Ba2AsTe5 (Cm) was studied in r²SCAN+rVV10, where its mean Bader charge (Ba) equals 1.43 e, its mean Bader charge (As) equals -0.04 e and its mean Bader charge (Te) equals -0.56 e.

Within r2SCAN, Mg2PtSn2 (P-1) is found to have a mean Bader charge (Mg) of 1.57 e, a mean Bader charge (Pt) of -2.25 e and a mean Bader charge (Sn) of -0.44 e.

Within r²SCAN+U, FeSb2O4 (P4_2/mbc) is found to have a mean Bader charge (Fe) of 1.49 e, a mean Bader charge (Sb) of 1.89 e and a mean Bader charge (O) of -1.32 e.

Within r²SCAN+rVV10, Ba2SiS (Cmcm) is found to have a mean Bader charge (Ba) of 1.29 e, a mean Bader charge (Si) of -1.11 e and a mean Bader charge (S) of -1.48 e.

KSc2InS4 (P-6m2) was studied in r2SCAN, where its mean Bader charge (K) equals 0.80 e, its mean Bader charge (Sc) equals 1.88 e, its mean Bader charge (In) equals 0.70 e and its mean Bader charge (S) equals -1.31 e.

Ba2Sn8Sb (P-1) was studied in r2SCAN, where its mean Bader charge (Ba) equals 1.19 e, its mean Bader charge (Sn) equals -0.24 e and its mean Bader charge (Sb) equals -0.45 e.

Ag2Zn3Al (C2/c) was studied in r2SCAN, where its mean Bader charge (Ag) equals -0.47 e, its mean Bader charge (Zn) equals 0.04 e and its mean Bader charge (Al) equals 0.84 e.

Within r2SCAN, NiC4N6 (P4_2/mnm) is found to have a mean Bader charge (Ni) of 1.37 e, a mean Bader charge (C) of 1.78 e and a mean Bader charge (N) of -1.42 e.

RuCuSb6 (C2/m) was studied in r²SCAN+rVV10, where its mean Bader charge (Ru) equals -0.50 e, its mean Bader charge (Cu) equals -0.11 e and its mean Bader charge (Sb) equals 0.10 e.

Sc3Pd7 (C2/m) was studied in r2SCAN, where its mean Bader charge (Sc) equals 1.63 e and its mean Bader charge (Pd) equals -0.70 e.

Cu3TaSe2S2 (Cmm2) was studied in r2SCAN, where its mean Bader charge (Cu) equals 0.42 e, its mean Bader charge (Ta) equals 1.77 e, its mean Bader charge (Se) equals -0.68 e and its mean Bader charge (S) equals -0.83 e.

NiAs-type CrSe was studied in r2SCAN, where its mean Bader charge (Cr) equals 1.08 e and its mean Bader charge (Se) equals -1.08 e.